{"compound": "InGaSbAs", "space_group": "R3m", "method": "SCAN", "electronic density of states near the Fermi level (within about 0.2 eV) [states/eV per atom]": 0.108}
{"compound": "orthorhombic WMg", "space_group": "Cmmm", "method": "WC", "electronic density of states near the Fermi level (within about 0.2 eV) [states/eV per atom]": 0.534}
{"compound": "Pb5P", "space_group": "R32", "method": "SCAN", "electronic density of states near the Fermi level (within about 0.2 eV) [states/eV per atom]": 0.503}
{"compound": "trigonal VTaC", "space_group": "P3m1", "method": "r2SCAN", "electronic density of states near the Fermi level (within about 0.2 eV) [states/eV per atom]": 0.321, "Fermi velocity averaged over the Fermi surface [10⁵ m/s]": 2.940}
{"compound": "layered perovskite MoSr2O4", "system": "+2.4% strain applied along the [100] axis", "method": "LDA", "electronic density of states near the Fermi level (within about 0.2 eV) [states/eV per atom]": 0.414}
{"compound": "monoclinic PdPtGeSi", "space_group": "P21/m", "system": "under biaxial strain of +1% in the (100) plane, other dimensions fixed", "method": "TPSS", "electronic density of states near the Fermi level (within about 0.2 eV) [states/eV per atom]": 0.282, "total energy per atom referenced to zero strain [meV/atom]": 3.267, "average in-plane normal stress (+ tensile, − compressive) [GPa]": 3.268}
{"compound": "rhombohedral HfTiCN", "space_group": "R3m", "system": "+1.2% strain applied along the [0001] axis", "method": "PBE", "electronic density of states near the Fermi level (within about 0.2 eV) [states/eV per atom]": 0.314, "Fermi velocity averaged over the Fermi surface [10⁵ m/s]": 6.342, "total energy per atom referenced to zero strain [meV/atom]": 1.992, "axial stress under uniaxial loading (tensile positive) [GPa]": 5.081}
{"compound": "CoNi2TeO6", "space_group": "R3", "system": "+3% shear strain between [11-20] and [0001]", "method": "PBE", "remark": "doubtful", "electronic density of states near the Fermi level (within about 0.2 eV) [states/eV per atom]": 0.213, "spin polarisation of the electronic states near the Fermi level [%]": -95.81, "total energy per atom referenced to zero strain [meV/atom]": 2.860}
{"compound": "BiAlN2", "space_group": "P4/mmm", "method": "rSCAN", "electronic density of states near the Fermi level (within about 0.2 eV) [states/eV per atom]": 0.174}
{"compound": "beta-AlNi", "method": "PBEsol", "electronic density of states near the Fermi level (within about 0.2 eV) [states/eV per atom]": 0.409, "Fermi velocity averaged over the Fermi surface [10⁵ m/s]": 7.209, "direction-averaged Drude plasma frequency [eV]": 7.277, "directionally averaged resistivity–mean free path product [10⁻¹⁶ Ω m²]": 7.194}
{"compound": "monoclinic Hf5C2N3", "space_group": "C2/m", "method": "LAK", "electronic density of states near the Fermi level (within about 0.2 eV) [states/eV per atom]": 0.209}
{"compound": "ScHfIr4", "space_group": "F-43m", "system": "on the lattice of ScHfCo4", "method": "PBE", "electronic density of states near the Fermi level (within about 0.2 eV) [states/eV per atom]": 0.512}
{"compound": "hexagonal ZrN", "space_group": "P63/mmc", "system": "(0001) biaxial strain, ε = -3%", "method": "r2SCAN", "electronic density of states near the Fermi level (within about 0.2 eV) [states/eV per atom]": 0.282}
{"compound": "rhombohedral SnGe3", "space_group": "R3m", "system": "sheared by +1.5% between the [0001] and [1-100] axes", "method": "r2SCAN", "electronic density of states near the Fermi level (within about 0.2 eV) [states/eV per atom]": 0.036, "total energy per atom referenced to zero strain [meV/atom]": 0.688, "σ_shear [GPa]": 0.563}
{"compound": "V2O2Te", "space_group": "I41md", "method": "LDA+U", "electronic density of states near the Fermi level (within about 0.2 eV) [states/eV per atom]": 0.357, "spin polarisation of the electronic states near the Fermi level [%]": 70.93, "maximum atom-resolved spin moment [μ_B]": 1.877}
{"compound": "Pd2Pb3", "space_group": "P-3m1", "method": "LAK", "electronic density of states near the Fermi level (within about 0.2 eV) [states/eV per atom]": 0.422}